First-principles data

formula & space group & observed & method & heat of formation [eV atom⁻¹] \\
\hline
In$_3$BiTe$_4$ & Pm-3m, No. 221 & - & r2SCAN+rVV10 & -0.32 \\
Hf6Ti2N9 & Immm & - & DFT-r2SCAN & -1.90 \\
Tc$_3$P & C2/m, No. 12 & - & DFT-r2SCAN & -0.34 \\
Mo$_2$S$_7$ & P3m1, No. 156 & - & r2SCAN+rVV10 & -0.62 \\
rock-salt zirconium monophosphide & - & - & DFT-r2SCAN & -1.51 \\
Ir$_7$Li$_6$Te$_{14}$ & P-3m1, No. 164 & - & r2SCAN+D4 & -0.57 \\
Hf10Ta2Be4HgSi8Te4 & Cmmm & - & r2SCAN+rVV10 & -0.74 \\
tin diselenide & P-1, No. 2 & SnSe2 (P-3m1): formation enthalpy -124.7 kJ/mol, or -0.4308 eV/atom (298 K) & r2SCAN+rVV10 & -0.41 \\
PtPd$_3$B$_2$ & P2$_1$, No. 4 & - & DFT-r2SCAN & -0.30 \\
Ru$_3$O$_3$F$_8$ & C2/c, No. 15 & - & DFT-r2SCAN & -1.63 \\
W$_4$Ba$_5$O$_{15}$ & P-3m1, No. 164 & - & r2SCAN+rVV10 & -2.86 \\
Mn4O4(HF)2(H5O2)(OH)4F5 & P-1 & - & r2SCAN+rVV10 & -1.70 \\
SnGe3S6 & P21 & - & DFT-r2SCAN & -0.39 \\
LiHgSn2P2 & P-3m1 & - & DFT-r2SCAN & -0.20 \\
Sr7NdAl4Ta4O24 & P-43m & - & DFT-r2SCAN & -3.34 \\
Ti$_2$CaO$_4$ & Cmcm, No. 63 & - & DFT-HSE06 & -3.14 \\